Computed values

According to r²SCAN+rVV10, rhombohedral Rb3Tb3NpS8 in R-3m has an electrons per atom (filled shells, S 3p) of 4.8 and a band centre from the valence band top (filled shells, S 3p) of -2.04 eV.